DFT results

We ran r²SCAN+rVV10 on nevskite (bismuth monoselenide) (at 300 K) and found that its median mean free path (MFP) of heat-conducting phonons is 18 nm, its median group velocity of heat-carrying phonons is 1.2 km/s and its thermal-conductivity-weighted median phonon lifetime is 15 ps.